Calculated properties

C8H10N2O4 (P-1) by r2SCAN+rVV10 → shortest H–O bond length 0.98 Å, shortest H–N bond length 1.02 Å, shortest C–H bond length 1.08 Å, shortest C–O bond length 1.22 Å, shortest C–N bond length 1.32 Å, smallest carbon–carbon separation d_min 1.38 Å
Mg2Rh3P (R-3m) by r²SCAN → incompressibility 164 GPa